DFT results

We ran LDA on a bilayer of MoSSe (Se-Mo-S from the bottom) on WSe2 midway between AbA BcB and AbA CaC stacking (sites lettered from the bottom, anions in capitals, strained to a common lattice) (remark: not checked against measurements) and found that its energy relative to AbA BcB stacking is 18.40 meV per unit cell, its perpendicular distance between facing atomic planes of neighbouring layers is 3.232 Å and its change in electrostatic potential from the bottom vacuum to the top vacuum is -746.7 mV.
When AA-stacked bilayer WSe2 (parallel, AbA AbA) (at +4% biaxial strain, sites lettered from the bottom, anions in capitals) is calculated with HSE06-D3(BJ) on r2SCAN+rVV10 geometries (remark: not checked against measurements; sensitive to the layer spacing, which this method didn't relax), the energy relative to AbA BcB stacking is 153.98 meV per unit cell.
When a bilayer of WSSe (Se-W-S from the bottom) on MoSSe (S-Mo-Se from the bottom) in AbA CaC stacking (sites lettered from the bottom, anions in capitals, strained to a common lattice) is calculated with optB86b-vdW (remark: not checked against measurements; sensitive to the choice of valence shells), the energy relative to AbA BcB stacking is -0.81 meV per unit cell and the perpendicular distance between facing atomic planes of neighbouring layers is 3.238 Å.
We ran rev-vdW-DF2 on R-stacked bilayer WS2 halfway between the AbA BcB and AbA CaC stackings (at +4% biaxial strain, sites lettered from the bottom, anions in capitals) (remark: not checked against measurements; sensitive to the choice of valence shells) and found that its energy relative to AbA BcB stacking is 17.75 meV per unit cell and its perpendicular distance between facing atomic planes of neighbouring layers is 3.113 Å.
When a bilayer of WSSe (Se-W-S from the bottom) on WSe2 in AbA AbA stacking (sites lettered from the bottom, anions in capitals, strained to a common lattice) is calculated with r2SCAN+rVV10 (remark: not checked against measurements), the energy relative to AbA BcB stacking is 65.49 meV per unit cell, the perpendicular distance between facing atomic planes of neighbouring layers is 3.878 Å and the change in electrostatic potential from the bottom vacuum to the top vacuum is -698.0 mV.
When AA-stacked bilayer MoS2 (parallel, AbA AbA) (at +1% biaxial strain, sites lettered from the bottom, anions in capitals) is calculated with r2SCAN+rVV10 (remark: not checked against measurements), the energy relative to AbA BcB stacking is 70.72 meV per unit cell and the perpendicular distance between facing atomic planes of neighbouring layers is 3.714 Å.
We ran r2SCAN+rVV10 on a parallel bilayer of H-MoTe2 in AbA AbA stacking (at +4% biaxial strain, sites lettered from the bottom, anions in capitals) (remark: not checked against measurements) and found that its energy relative to AbA BcB stacking is 98.84 meV per unit cell and its perpendicular distance between facing atomic planes of neighbouring layers is 4.262 Å.
When a bilayer of WSSe (S-W-Se from the bottom) with its upper layer shifted 5/12 of the cell's long diagonal from AbA AbA stacking (sites lettered from the bottom, anions in capitals, AbA BcB is at 1/3) is calculated with r2SCAN+rVV10 (remark: not checked against measurements), the energy relative to AbA BcB stacking is 8.98 meV per unit cell, the perpendicular distance between facing atomic planes of neighbouring layers is 3.254 Å and the change in electrostatic potential from the bottom vacuum to the top vacuum is 1334.9 mV.
We ran r2SCAN+rVV10 on a bilayer of MoSSe (S-Mo-Se from the bottom) on MoSSe (Se-Mo-S from the bottom) with its upper layer shifted 5/12 of the cell's long diagonal from AbA AbA stacking (sites lettered from the bottom, anions in capitals, AbA BcB is at 1/3) (remark: not checked against measurements) and found that its energy relative to AbA BcB stacking is 9.01 meV per unit cell, its perpendicular distance between facing atomic planes of neighbouring layers is 3.131 Å and its change in electrostatic potential from the bottom vacuum to the top vacuum is -41.9 mV.
When AA-stacked bilayer MoSe2 (parallel, AbA AbA) (at +4% biaxial strain, sites lettered from the bottom, anions in capitals) is calculated with rev-vdW-DF2 (remark: not checked against measurements; sensitive to the choice of valence shells), the energy relative to AbA BcB stacking is 90.58 meV per unit cell and the perpendicular distance between facing atomic planes of neighbouring layers is 3.777 Å.
We ran HSE06-D3(BJ) on r2SCAN+rVV10 geometries on 1L-MoSe2 on 1L-WSe2 (R-type, AbA CaC) (sites lettered from the bottom, anions in capitals, strained to a common lattice) (remark: not checked against measurements; sensitive to the layer spacing, which this method didn't relax) and found that its energy relative to AbA BcB stacking is 1.62 meV per unit cell.
We ran optB86b-vdW on a bilayer of H-MoSTe (S-Mo-Te from the bottom) on WSe2 midway between AbA BcB and AbA CaC stacking (sites lettered from the bottom, anions in capitals, strained to a common lattice) (remark: not checked against measurements; sensitive to the choice of valence shells) and found that its energy relative to AbA BcB stacking is 22.57 meV per unit cell and its perpendicular distance between facing atomic planes of neighbouring layers is 3.168 Å.